| formula | space group | case | theory | remark | result |
|---|---|---|---|---|---|
| VAu3 | P4/nmm | (100) surface, 9.3 Å film | PET-OMAD-S (machine-learned potential) | - | surface energy 1.6 J/m² |
| Hf4NbC2N3 | I4mm | (110) surface, 9.0 Å film | HSE06 | - | average DOS within approximately ±0.2 eV of the Fermi level 0.218 states/eV per atom |
| Zr2ZnSi(010) | Amm2, no. 38 | film 5.7 angstroms in thickness | r²SCAN+D3(BJ) | - | calculated Eg 0.0 eV |
| Y2ZrP3(100) | I4/mmm, no. 139 | film 3.9 angstroms in thickness | LDA | - | average DOS within approximately ±0.2 eV of the Fermi level 0.320 states/eV per atom |
| RhPt3(11-20) | R-3m, no. 166 | film 5.5 angstroms in thickness | HSE06 | - | average DOS within approximately ±0.2 eV of the Fermi level 0.924 states/eV per atom |
| Rb2CrF6 | Fm-3m, no. 225 | - | optB88-vdW | - | average DOS within approximately ±0.4 eV of the Fermi level 0.464 states/eV per atom; spin polarization near the Fermi level 100 %; largest local magnetic moment (spin contribution) 1.813 Bohr magnetons |
| TaCl3Br | Immm, no. 71 | Se replacing Br, sublattice concentration 1/8 | PBEsol | - | net spin magnetic moment per cell 1 Bohr magnetons; largest local magnetic moment (spin contribution) 0.473 Bohr magnetons |
| Rb2MnCl4 | I4/mmm, no. 139 | I replacing Cl (next to 1 Mn), sublattice concentration 1/16 | PBEsol | - | net spin magnetic moment per cell 0.000 Bohr magnetons; largest local magnetic moment (spin contribution) 4.332 Bohr magnetons |
| Ag2Ga2SSe3 | P1, no. 1 | - | PBEsol | - | formation energy per atom -0.3 eV per atom |
| NbRh | P2/m | (001) surface, 11.3 Å film | OFR2 | - | work function φ 4.3 eV |
| RbLiCd3O4(010) | Cm, no. 8 | film 3.7 angstroms in thickness | r²SCAN | - | calculated Eg 1.8 eV |
| BeY3CrS7 | P63 | - | r²SCAN+rVV10 | not the ground state | largest local magnetic moment (spin contribution) 2.716 Bohr magnetons |